DFT results

formula & symmetry & case & theory & remark & result \\
\hline
tetragonal ordered Ga$_{0.5}$Al$_{0.5}$P & P-4m2 & neutral phosphorus vacancy (next to 4 Al), 32-atom supercell & DFT-LDA & - & total spin magnetic moment of the cell 0.997 μB; maximum local spin moment 0.042 μB \\
tetragonal ordered PbZr$_{0.5}$Ti$_{0.5}$O$_{3}$ & I4mm & tantalum atom occupying a zirconium lattice site, sublattice concentration 1/4 & DFT (PBEsol) & doubtful & total spin magnetic moment of the cell 0.482 μB; maximum local spin moment 0.169 μB \\
rhombohedral MnHfO$_{3}$ & R3c & neutral oxygen vacancy, 40-atom supercell & r2SCAN meta-GGA & - & total spin magnetic moment of the cell 0.000 μB; maximum local spin moment 3.991 μB \\
ordered In$_{0.5}$Ga$_{0.5}$Se & - & zinc atom occupying an indium lattice site in a sheet, sublattice concentration 1/8 & r2SCAN+rVV10 & - & total spin magnetic moment of the cell 1 μB; maximum local spin moment 0.080 μB \\
trigonal ZrSiC$_{2}$ & P3m1 & niobium atom occupying a zirconium lattice site (site 1 of 3), with 16.7% niobium & DFT (PBEsol) & doubtful: the moment doesn't fit the electron count, so bands are partly filled on this k-mesh & total spin magnetic moment of the cell 0.594 μB; maximum local spin moment 0.194 μB \\
rhombohedral Zr$_{3}$Si$_{3}$N$_{8}$ & R3 & neutral nitrogen vacancy (next to 1 Si), 28-atom supercell & r2SCAN meta-GGA & - & total spin magnetic moment of the cell 1 μB; maximum local spin moment 0.242 μB \\
tetragonal Ba$_{2}$F$_{2}$BrCl & P4mm & neutral interstitial hydrogen, 24-atom supercell & DFT (PBE) & - & total spin magnetic moment of the cell 1 μB; maximum local spin moment 0.686 μB \\
trigonal MnTiP$_{2}$ & P-3m1 & selenium atom occupying a phosphorus lattice site, with 25% selenium & HSE06 hybrid DFT & - & total spin magnetic moment of the cell 7.887 μB; maximum local spin moment 3.859 μB \\
In2PO5 & P-1 & N substituting for O (site 1 of 5), 1 in 20 & r2SCAN meta-GGA & - & total spin magnetic moment of the cell 1 μB; maximum local spin moment 0.211 μB \\
trigonal HfSnS$_{4}$ & P3m1 & chlorine atom occupying a sulfur lattice site (site 1 of 4), sublattice concentration 1/16 & HSEsol & doubtful & total spin magnetic moment of the cell 0.500 μB; maximum local spin moment 0.068 μB \\
LaYAl2O6 & R32 & neutral La vacancy, 40-atom cell & optB86b-vdW & - & total spin magnetic moment of the cell 2.984 μB; maximum local spin moment 0.284 μB \\
Zn2TiO4 & P4322 & Sb substituting for Ti, 1 in 4 & r2SCAN meta-GGA & doubtful: two programs disagree under PBEsol & total spin magnetic moment of the cell 0.925 μB; maximum local spin moment 0.407 μB \\
Li2TaNbO6 & Amm2 & neutral Li vacancy, 30-atom cell & DFT-LDA & doubtful: the moment doesn't fit the electron count, so bands are partly filled on this k-mesh & total spin magnetic moment of the cell 0.892 μB; maximum local spin moment 0.165 μB \\
monoclinic Al$_{3}$BP$_{4}$ & Cm & neutral aluminum vacancy (site 1 of 3), 32-atom supercell & PBE+D3(BJ) & doubtful: the cell, or its vacuum, may be too small for this result & total spin magnetic moment of the cell 0.972 μB; maximum local spin moment 0.329 μB \\
cubic Rb$_{4}$TiSe$_{4}$ & P-43m & neutral titanium vacancy, 36-atom supercell & DFT (PBE) & - & total spin magnetic moment of the cell 4 μB; maximum local spin moment 0.641 μB \\
cubic K$_{4}$SnTe$_{4}$ & P-43m & arsenic atom occupying a tellurium lattice site, with 6.25% arsenic & DFT (PBEsol) & - & total spin magnetic moment of the cell 0.999 μB; maximum local spin moment 0.325 μB \\
trigonal ordered WS$_{1.75}$Se$_{0.25}$ & P3m1 & chlorine atom occupying a sulfur lattice site (site 2 of 7), with 3.57% chlorine & PBE+D3(BJ) & doubtful & total spin magnetic moment of the cell 0.239 μB; maximum local spin moment 0.029 μB \\
orthorhombic ordered Hf$_{0.5}$Ti$_{0.5}$O$_{2}$ & P2$_{1}$2$_{1}$2 & gallium atom occupying a titanium lattice site, sublattice concentration 1/4 & r2SCAN meta-GGA & - & total spin magnetic moment of the cell 1 μB; maximum local spin moment 0.203 μB \\
B2 CsBr & - & selenium atom occupying a bromine lattice site, sublattice concentration 1/16 & PBE+D3 & - & total spin magnetic moment of the cell 1 μB; maximum local spin moment 0.337 μB \\
monoclinic ordered Al$_{0.75}$In$_{0.25}$P$_{0.25}$As$_{0.75}$ & Pm & neutral native phosphorus interstitial, 32-atom supercell & r2SCAN meta-GGA & doubtful & total spin magnetic moment of the cell 1 μB \\
tetragonal K$_{2}$PdCl$_{4}$ & P4/mmm & strontium atom occupying a potassium lattice site, +0.75% biaxial strain in the (001) plane, 1/8 doping & LAK & doubtful & total spin magnetic moment of the cell 1 μB \\
trigonal TiSnS$_{4}$ & P3m1 & antimony atom occupying a tin lattice site, sublattice concentration 1/4 & DFT-LDA & doubtful: the moment doesn't fit the electron count, so bands are partly filled on this k-mesh & total spin magnetic moment of the cell 0.523 μB; maximum local spin moment 0.064 μB \\
orthorhombic SiO$_{2}$ & Ima2 & nitrogen atom occupying an oxygen lattice site (site 3 of 3), with 6.25% nitrogen & PW91 & - & total spin magnetic moment of the cell 1 μB; maximum local spin moment 0.704 μB \\
Mg2ZnO3 & Immm & neutral Zn vacancy, under +1.5% of biaxial strain in the (001) plane ({110} on the underlying cubic axes), 30-atom cell & DFT (PBEsol) & - & total spin magnetic moment of the cell 1.985 μB; maximum local spin moment 0.155 μB \\